TiCa2O4(100) (I4/mmm), outermost layer TiCa2O4, subsurface TiCa2O4, from the bulk band edges / HSE06 / ionization energy 5.69 eV
beta-silicon nitride(0001) (P63/m), outermost layer Si3N4, subsurface Si3N4, from the bulk band edges / r2SCAN / ionization energy 6.14 eV
ordered Ba0.5Sr0.5Fe2O4(10-10) (P-31m), outermost layer Fe2O3, subsurface Fe2O3, from the bulk band edges / HSE06 / ionization energy 8.08 eV
CdBeGe2As4(001) (I-4), outermost layer a half-occupied layer of As, subsurface BeGe, from the bulk band edges / HSE06 / ionization energy 5.46 eV
GaNiAg2F7 weberite(011), outermost layer F, subsurface 2 F, Ni2Ga (out of AgNi2Ga) and 2 F, from the bulk band edges / r²SCAN+U / ionization energy 6.66 eV
NiSr2TeO6(100) (Fm-3m), outermost layer a half-occupied layer of Sr2O2, subsurface NiTeO4, Sr2O2 and NiTeO4, from the bulk band edges / r²SCAN+U / ionization energy 4.39 eV
MoTbO4F(010) (P21/c), outermost layer O, subsurface O, from the bulk band edges / r2SCAN (remark: 4f levels left out) / ionization energy 9.16 eV
silver vanadium phosphorus oxide (Ag2VO2(PO4)) (C2/m), (100) facet, outermost layer O, subsurface O, from the bulk band edges / HSE06 / ionization energy 8.19 eV
MgCa2O3(21-32) (P-3m1), outermost layer MgCa2O3, subsurface MgCa2O3, from the bulk band edges / HSE06 / ionization energy 5.16 eV
zinc-blende magnesium selenide(100) (F-43m), outermost layer a half-occupied layer of Mg, subsurface Se, from the bulk band edges / r²SCAN+rVV10 / ionization energy 5.89 eV
stannite CdAg2GeSe4(103), outermost layer Se, subsurface Ge, from the bulk band edges / r²SCAN+rVV10 / ionization energy 5.50 eV
Ca5As4P4(110) (C2/m), outermost layer P, subsurface As, from the bulk band edges / r2SCAN / ionization energy 4.79 eV
Ag2VO(P2O7) (P21/c), (100) surface, ending in O (out of AgO) over Ag (out of AgO) and OP, from the bulk band edges / r²SCAN+U / ionization energy 6.81 eV
AgLaBaS3(130) (Cmcm), outermost layer Ag, subsurface BaS, from the bulk band edges / r²SCAN+rVV10 / ionization energy 4.59 eV
AgNaF4(112) (I4/mcm), outermost layer F, subsurface 2 F, from the bulk band edges / r2SCAN / ionization energy 9.16 eV
CuLaBaSe3(101) (Pnma), outermost layer Cu, subsurface a half-occupied layer of Se and Se, from the bulk band edges / HSE06 / ionization energy 5.88 eV
HfBa2Te2S2(001) (I4/mmm), outermost layer Te, subsurface Ba, from the bulk band edges / HSE06 / ionization energy 5.09 eV
TiPr2O5(210) (Pnma), outermost layer 3 O, subsurface 2 O, from the bulk band edges / r2SCAN (remark: 4f levels left out) / ionization energy 6.16 eV
In2GeS4(100) (Pnma), outermost layer S, subsurface Ge, from the bulk band edges / HSE06 / ionization energy 6.10 eV
Ag3Ga2AlSe6 (I-4), (103) surface, ending in 3 Ag over 3 Se, 3 Ag, 3 Se and 3 Ga, from the bulk band edges / r2SCAN / ionization energy 5.55 eV
GaP2O6F (C2/c), (021) surface, ending in O over PO2F, from the bulk band edges / HSE06 / ionization energy 10.71 eV
W2CuDyO8(100) (P-1), outermost layer a half-occupied layer of CuO2, subsurface O, from the bulk band edges / HSE06 (remark: 4f levels left out) / ionization energy 6.65 eV
wolframite indium tantalate(001) (P2/c), outermost layer O, subsurface O and InTa, from the bulk band edges / HSE06 / ionization energy 8.30 eV
Zn2Sr2Sb2O(10-11) (P63/mmc), outermost layer a half-occupied layer of SrZn2, subsurface O, from the bulk band edges / HSE06 / ionization energy 3.24 eV